DFT results

Task: estimate the r²SCAN result for Rh4Ni [#71].
Answer: width of hyperbolic range 0.00 eV and mean interband ε2 from 800 to 2500 nm 101